DFT results

- GaIr5Mg2B2 [P4/mbm, no. 127]: r2SCAN meta-GGA ⟨q_Bader⟩(Mg) 1.66 e, ⟨q_Bader⟩(Ir) -0.86 e, ⟨q_Bader⟩(Ga) 0.69 e, ⟨q_Bader⟩(B) 0.15 e
- Ba4SrIn2 [R-3m]: r2SCAN meta-GGA ⟨q_Bader⟩(Ba) 0.89 e, ⟨q_Bader⟩(Sr) 1.09 e, ⟨q_Bader⟩(In) -2.32 e
- InTlF6 [P-31c, no. 163]: r2SCAN meta-GGA ⟨q_Bader⟩(Tl) 2.01 e, ⟨q_Bader⟩(In) 2.23 e, ⟨q_Bader⟩(F) -0.71 e
- TiSrSi2O7 [Cmcm, no. 63]: r2SCAN meta-GGA ⟨q_Bader⟩(Sr) 1.69 e, ⟨q_Bader⟩(Ti) 2.28 e, ⟨q_Bader⟩(Si) 3.34 e, ⟨q_Bader⟩(O) -1.52 e
- Ti3Bi3YO12 [Pc, no. 7]: r2SCAN meta-GGA ⟨q_Bader⟩(Y) 2.25 e, ⟨q_Bader⟩(Bi) 1.99 e, ⟨q_Bader⟩(Ti) 2.30 e, ⟨q_Bader⟩(O) -1.26 e
- Zr4C3Sb [P63/mmc, no. 194]: r2SCAN meta-GGA ⟨q_Bader⟩(Zr) 1.82 e, ⟨q_Bader⟩(C) -2.09 e, ⟨q_Bader⟩(Sb) -1.03 e
- Mo4V [C2/m, no. 12]: r2SCAN meta-GGA ⟨q_Bader⟩(V) 0.67 e, ⟨q_Bader⟩(Mo) -0.17 e
- Pd4Pt3Cu2 [C2/m]: r2SCAN meta-GGA ⟨q_Bader⟩(Pd) 0.02 e, ⟨q_Bader⟩(Pt) -0.27 e, ⟨q_Bader⟩(Cu) 0.37 e
- Na5AuSb2 [R-3m]: r2SCAN+rVV10 ⟨q_Bader⟩(Na) 0.80 e, ⟨q_Bader⟩(Au) -1.00 e, ⟨q_Bader⟩(Sb) -1.51 e
- TiTaFeRu [P4mm]: r2SCAN meta-GGA ⟨q_Bader⟩(Ti) 1.35 e, ⟨q_Bader⟩(Ta) 1.00 e, ⟨q_Bader⟩(Fe) -0.95 e, ⟨q_Bader⟩(Ru) -1.40 e
- CrSr3Sb2O9 [P-3m1, no. 164]: r2SCAN+U ⟨q_Bader⟩(Sr) 1.64 e, ⟨q_Bader⟩(Cr) 1.83 e, ⟨q_Bader⟩(Sb) 2.85 e, ⟨q_Bader⟩(O) -1.39 e
- ordered Sn0.5Si0.5Se2 [P-42c, no. 112]: r2SCAN+rVV10 ⟨q_Bader⟩(Sn) 1.28 e, ⟨q_Bader⟩(Si) 2.20 e, ⟨q_Bader⟩(Se) -0.87 e